Calculated properties

Within RPBE//r²SCAN+rVV10, the reaction O-H* + Si2Cl6 → O-Si(SiCl3)Cl2* + HCl (first ligand exchange; SiCl3 = trichlorosilyl) on germanium (100)-(2×1) surface passivated with one OH and one H per dimer, OH groups in a line on one side of the dimer row (1.28 nm² surface cell) (remark: r2SCAN+rVV10 missed its lab check on barriers; a barrierless path may exist; a lower path may exist) is found to have an activation energy (largest minimum-to-saddle rise) of 0.48 eV, a transition state energy with respect to the isolated reactants of 1.14 eV, a barrier of the reverse reaction, largest rise from a local minimum to a saddle point of 0.66 eV and an overall energy barrier including desorption (largest rise from any state to a later one) of 1.14 eV.
Mn diffusion along the Σ5 (001) twist GB in fcc Cu was studied in RPBE (remark: the same calculation in r2SCAN missed its lab check; may depend on the cell's width), where its diffusion barrier of the Mn_CuV_Cu pair along [-130] equals 0.35 eV, its migration energy of the Mn interstitial or interstitialcy along [310] equals 0.56 eV and its migration energy of the Mn interstitial or interstitialcy along [-130] equals 0.56 eV.
A Zn_Ti center in Ti2AlC (P6_3/mmc) was studied in PBEsol on r²SCAN geometries (remark: not checked against measurements), where its solution energy of Zn relative to bulk Zn and bulk Ti equals 3.17 eV.
an intermediate of the gas-phase ligand exchange NbI5 + Al(C2H5)3 → Nb(C2H5)I4 + Al(C2H5)2I (singlet, with both the old and the new bonds) was studied in ωB97M-V//ωB97X-D3(BJ) (remark: not checked against measurements), where its enthalpy minus the summed enthalpies of the isolated reactants, all at 298 K equals -57.9 kJ/mol.
The ligand transfer O* + Hacac → O-H* + acac*, which hands acac to a top W atom (originally bonded to 5 O) on bare monoclinic WO3(001) (1.08 nm² cell) was studied in rev-vdW-DF2//r²SCAN+rVV10 (remark: not checked against measurements; a higher saddle may lie on the way; a lower path may exist; its electronic state is in doubt; other bonds change too; the saddle covers only part of the step; the saddle may be that of another motion), where its reverse activation barrier, E_a,rev equals 0.07 eV.
oxygen vacancy with incorporated sulfur near the interface between amorphous SiO2 and the amorphous InGaZnO4 beneath it (at a depth of 0.7 Å in amorphous InGaZnO4 from interface 2) was studied in HSE06 (remark: one site in one model; a lower structure may be missing; not checked against measurements), where its S binding energy at fixed charge state q = +2 (free-atom reference, positive = bound) equals 1.98 eV, its energy required to remove the S atom to a free atom, with the Fermi level at the VBM of amorphous InGaZnO4 equals 1.98 eV, its dissociation energy for release of a free S atom, E_F at midgap of a-InGaZnO4 equals 1.98 eV and its binding energy of S relative to a free S atom (positive if bound), Fermi level at the CBM of amorphous InGaZnO4 equals 3.45 eV.
Within rev-vdW-DF2, the fragmentation of surface-bound Ir(cyclo[CCHCHCHCH])(cod) into Ir(cod) and cyclo[CCHCHCHCH] adsorbates on iridium (100) (cod: 1,5-cyclooctadiene) (remark: this method missed its lab check; an adsorbate's ring lies on the surface, and has nearly left its metal; only an estimate, as no saddle converged) is found to have an activation energy (E_a) relative to the adsorbed reactant state of 0.34 eV.
Li on Ga's site next to N on O's site in β-Ga2O3 (C2/m) (charge +2, at a 3-fold site of O and a 4-fold site of Ga, C1 symmetry, local vibrational mode: the 3rd highest of 3) was studied in HSE06 at r²SCAN's lattice (remark: its lab check passed, but had no case like this; may lie within the host's longitudinal optical band), where its vibrational wavenumber in the harmonic approximation using a cell with 80 sites and a single k point equals 830 cm⁻¹.
Within binary-encounter-Bethe (BEB) theory on G0W0 levels//ωB97X-D3(BJ), gaseous SnF4(OMe2) (name: (dimethyl ether)tetrafluorotin) (remark: not checked against measurements) is found to have a total EI cross section (200 eV) of 12.9 Å², a total EI cross section (500 eV) of 8.22 Å² and a total EI cross section (1000 eV) of 5.15 Å².
Ga–P bond cleavage in Ga(OH)2(H2O)-PH2 (a cluster model of GaP) by HF in aqueous solution (no added explicit waters, c(etchant) = 1 mol dm⁻³, path starting with coordination of the new group to the metal) was studied in ωB97M-V/SMD//B3LYP-D4 (remark: this method missed its lab check; includes the metal's uptake of water; the metal may hold too few waters), where its electronic energy change from the separated reactants to transition state 3 (Ga-P bond dissociation) equals -58.2 kJ/mol.
Within DLPNO-CCSD(T)/CBS//B3LYP-D4 plus ωB97M-V/SMD solvation, the aqueous cleavage of the Si-O bond of Si(OH)2F-OH by HF with HCl (3 further explicit waters, etchant at 1 mol/L, its parts already together, associative path) (remark: this method missed its lab check; the change with temperature is unreliable) is found to have a log10 of the per-bond transition state theory rate in s⁻¹ at 80 °C with 1 M preformed etchant complex of 4.2.
Within r²SCAN+rVV10, a loss peak (mostly the symmetric N-H stretch of NH2 bonded to two Mo) in the infrared difference spectrum (after less before, reacting groups only, field normal to the surface, 20 cm-1 line width) of the step NH2* → NH* + H* (earlier: NH2 is adsorbed alone) on clean Mo(110) (cell area 1.1 nm²) (remark: such values missed their lab check in r2SCAN+rVV10; the product may have lower forms) is found to have a harmonic frequency of 3409 cm⁻¹.
Within r²SCAN molecular dynamics, the recoil ejection of Zr from the surface of hydroxylated m-ZrO2 (-111) bearing 4.5 bridge-bonded OH groups per nm² (T = 0 K, cell area A = 1.33 nm², outward recoil ⊥ surface, Zr bound to 6 substrate O atoms, height −2.05 Å relative to the topmost atom) (remark: not checked against measurements; may be off, as the trajectory didn't conserve energy well; the free atom's calculated spin isn't the real one's; a weaker kick sends it skimming sideways, and might free it in the end; from the kinematics of one elastic head-on hit from behind, so not a sputtering threshold) is found to have an E_min for He ions to deliver the threshold recoil of 137 eV, an E_min for Ne ions to deliver the threshold recoil of 37.1 eV, an E_min for Ar ions to deliver the threshold recoil of 26.0 eV, an E_min for Kr ions to deliver the threshold recoil of 22.0 eV, an E_min for Xe ions to deliver the threshold recoil of 22.7 eV and a minimum incident electron energy to transfer the threshold recoil energy of 582 keV.
the reaction Si3H8* → SiH3SiHSiH3* + H* on Mo/Si-terminated tetragonal MoSi2(110) was studied in r²SCAN+rVV10//rev-vdW-DF2 (remark: the same calculation in rev-vdW-DF2 missed its lab check; an adsorbate has partly split; it probably has a faster way to split), where its activation energy (E_a) relative to the adsorbed reactant state equals 0.23 eV.
A C atom (in C8H13Pt; bonded to 3 C and Pt) of the adsorbed product of the step Pt(MeCp)Me3 → Pt(MeCp)Me2* + Me* on clean Al(111) (adsorbed at a surface density of 0.91 × 10¹⁴ per cm²) was studied in r²SCAN on r²SCAN+rVV10 geometries (remark: the product may have lower forms), where its Bader effective charge of carbon in the ground state equals -0.07 e.
Within PBEsol with a finer k-mesh on r²SCAN+rVV10 geometries, a shorted capacitor of wurtzite Al0.67Sc0.33N (0001) on Pt(111) and under Zr-ended ZrN(111) (8 cation planes thick, ordered alloy with zigzag chains of the rarer cation, fcc Pt and rock-salt ZrN strained to fit the film, abrupt single-domain model, polarized away from the top interface) (remark: the same calculation in HSE06 missed its lab check) is found to have an electron Schottky barrier height with polarization pointing away from the interface of 0.75 eV, a Schottky barrier for electrons Φ_Bn (P toward the contact) of 1.92 eV, an E_F − E_V at the interface that the polarisation points away from of 2.15 eV and a depth of the valence-band maximum below the electrode Fermi level (P toward the interface) of 0.98 eV.
the aqueous cleavage of the Si-O bond of SiF3-OSiH3 (a cluster model of SiO2) by OH⁻ (no further explicit waters, etchant at 1 mol/L, associative path) was studied in LC-ωPBE-D3(BJ)/SMD//B3LYP-D4 (remark: this method missed its lab check; with so few waters the separated reactants lie too high, so the etchant seems too reactive), where its reactant-complex free energy at 25 °C, referenced to the free reactants equals 18.0 kJ/mol, its Gibbs free energy change for forming the intermediate adduct from the separated reactants at 25 °C equals -134.6 kJ/mol, its relative Gibbs energy of TS2 (Si-O cleavage and H transfer, 25 °C, separated reactants = 0) equals -36.9 kJ/mol and its product-complex free energy at 25 °C, referenced to the free reactants equals -89.2 kJ/mol.
Within HSE06 on r²SCAN geometries, a Zn atom (bonded to 4 O; 3.83 Å from the defect) at an O vacancy (charge 0; the missing O was bonded to 3 In; nearest metals In at 1.7 Å, In at 1.8 Å, In at 2.1 Å, In at 3.5 Å and In at 3.8 Å) in amorphous In-Zn-O with In:Zn = 5:1 (remark: such values missed their lab check; a learned potential made the glass; it may ionize in a larger cell; the sign means little, as η is near 1) is found to have a C_Q (e²qQ/h) of ⁶⁷Zn of -16.3 MHz.
(001)-oriented polar orthorhombic ZrO2 (space group Pca2_1) between short-circuited (110)-oriented tungsten electrodes (8 cation planes thick, bcc W strained to fit the film, abrupt single-domain model, polarization counted from cubic fluorite, with 1/2 H added for each outermost cation at its top interface, polarized toward the top interface, planes counted from the interface that the polarization points away from) was studied in r²SCAN+rVV10 (remark: not checked against measurements), where its local cation–anion polar displacement normal to the interface at cation plane 2 equals 0.27 Å, its local cation–anion polar displacement normal to the interface at cation plane 3 equals 0.29 Å, its local cation–anion polar displacement normal to the interface at cation plane 4 equals 0.29 Å, its local cation–anion polar displacement normal to the interface at cation plane 5 equals 0.30 Å, its local cation–anion polar displacement normal to the interface at cation plane 6 equals 0.30 Å and its local cation–anion polar displacement normal to the interface at cation plane 7 equals 0.30 Å.
interstitially incorporated Ir in amorphous ZrSiO4 (charge state 0, ground-state site in each structural model, averaged over models) was studied in r²SCAN+rVV10 on r²SCAN geometries (remark: not checked against measurements; a learned potential made the glass), where its incorporation energy with respect to bulk Ir equals 3.48 eV and its solution energy referenced to the isolated Ir atom equals -4.09 eV.
Within r2SCAN, B on Si's site with added H near the interface of pseudomorphic Si0.75Ge0.25 on Si(001) (3.4 Å into the Si from interface 1) (remark: one site in one model; not checked against measurements) is found to have a binding energy (positive if bound) relative to interstitial H 6.8 Å into the Si (Fermi level at the VBM of Si0.75Ge0.25) of 0.87 eV, a binding energy (positive if bound) relative to interstitial H 6.8 Å into the Si (Fermi level at mid-gap of Si0.75Ge0.25) of 0.87 eV and a binding energy (positive if bound) relative to interstitial H 6.8 Å into the Si (Fermi level at the CBM of Si0.75Ge0.25) of 0.33 eV.
Within RPBE on rescaled r²SCAN geometries, a free-standing [010] NW (diameter 1.35 nm) of platinum silicide (PtSi) (Pnma) (34 atoms/cell, cell formula Pt17Si17) (remark: not checked against measurements) is found to have a per-atom excess energy E_exc vs. bulk (0 K) of 0.385 eV per atom and an excess energy normalized by the nominal surface area at 0 K of 1.34 J/m².
Within PBEsol on HSE06 geometries, the (Bi_Si–Au_Si) defect complex in diamond cubic silicon (charge +1, spin 3/2, about C3v symmetry, nucleus: Au with 3 Si at 2.41 Å and 1 Bi at 2.75 Å, part of the defect and with the most spin) (remark: the ground state is unsure; not a gapped ground state in this method) is found to have a local spin population from Voronoi analysis of 0.366 electrons.
Within ωB97M-V/SMD//B3LYP-D4, TS2 (aqueous Hf–O cleavage by HF2⁻, Hf(OH)3-OHf(OH)3 cluster model of HfO2) (6 further explicit waters, etchant at 1 mol/L, a path on which the metal first binds the new group; at this point: Hf-F forms) is found to have a Hf–O(leaving group) Wiberg bond index of 0.52, a q_IAO(central Hf) of 1.77 e, a q_IAO(leaving O) of -0.81 e and a bond order (Wiberg) of the nascent Hf–F bond of 0.10.
Within PBEsol, the fcc Rh(111) / about 10 Å of melt-quenched Ta2N / fcc Rh(111) junction (the lowest in energy of 3 small samples, listed from the bottom up, close-packed rows parallel, the two leads aligned) (remark: the same calculation in r2SCAN missed its lab check; a learned potential made the glass; the film has at least partly crystallized) is found to have an unrelaxed work of separation at the weakest rigid cut of 3.84 J/m², a W_sep (relaxed) at the weakest rigid cut of 3.57 J/m², a rigid work of adhesion of the bottom Rh/Ta2N interface of 6.43 J/m² and a rigid work of separation between the Ta2N and the upper Rh of 6.69 J/m².
One N2 molecule in amorphous TiO2 (at one cell's lowest site, centred 2.21 Å from the nearest atom of the undisturbed glass, closest contact N to O 2.34 Å) was studied in r²SCAN on r²SCAN+rVV10 geometries (remark: not checked against measurements; a learned potential made the glass), where its solution energy E_sol (gas-phase reference, negative = bound) equals 1.43 eV.
The reaction O-SbCl2* + H2O + H2O → O-SbCl(OH)* + HCl + H2O (co-reactant's ligand exchange; following O-H* + SbCl3 → O-SbCl2* + HCl; the grafted Sb is bonded to one O of the surface) on α-cristobalite SiO2(101) with 4.9 single Si-OH groups per nm² (1.63 nm² surface cell) was studied in r²SCAN+rVV10 (remark: this method missed its lab check on barriers; the saddle may be that of another motion), where its transition-state energy relative to the adsorbed state equals 0.64 eV, its transition state energy with respect to the isolated reactants equals -0.67 eV, its barrier for the back reaction out of an intermediate equals 0.46 eV and its overall energy barrier including desorption (largest rise from any state to a later one) equals 1.85 eV.
An O atom (bonded to 1 In and 3 Zn at 1.94 to 2.35 Å) in amorphous In-Zn-O with In:Zn = 1:2 (quenched structure 5, no defects) was studied in HSE06 on r²SCAN geometries (remark: such values missed their lab check; a learned potential made the glass), where its C_Q(¹⁷O) equals -3.34 MHz.
Within r²SCAN+rVV10 on rescaled r²SCAN geometries, a P_i center in palladium (Pd) (Fm-3m) (minimum-energy position, CN = 6 (P–Pd), via dissociation of PH3 into dissolved P and free H2) (remark: not checked against measurements; run without spin, though r2SCAN would give the crystal moments) is found to have a solution energy E_sol excluding zero-point energy of -1.35 eV and a heat of solution with the ZPE correction calculated in r2SCAN of -1.51 eV.
Within PBE0-D3(BJ)/SMD//B3LYP-D4 with 12 explicit outer waters, the aqueous equilibrium [Rh(NH3)(H2O)5]³⁺ + NH3 ⇌ [Rh(NH3)2(H2O)4]³⁺ + H2O (remark: the same calculation in ωB97M-V/SMD missed its lab check; the method's mean absolute error on like measurements is 3.3 log units) is found to have a binding constant expressed as log10 K at 25 °C of 10.0.
Within LAK on r²SCAN geometries, an O atom (bonded to 3 In; 3.39 Å from the defect) at interstitial H (charge -1; as a hydroxyl; nearest metals In at 2.6 Å, In at 2.6 Å, In at 2.9 Å, In at 3.2 Å and In at 3.5 Å) in amorphous In-Ga-O with In:Ga = 3:1 (remark: such values missed their lab check; a learned potential made the glass; metals trap two of the electrons, and in HSE06 such forms are almost never as stable as charge +1) is found to have a C_Q(¹⁷O) of 6.36 MHz.
Within r2SCAN, He at a vacancy trap on the Si sublattice of rhodium silicide (RhSi) (Pnma) (He coordinated by 4 Rh) is found to have a ħω_min of the three He normal modes (frozen host) of 38 meV, a He LVM energy (middle of 3 modes, fixed host) of 47 meV and a vibrational quantum hν of He in a rigid host (stiffest of three modes) of 55 meV.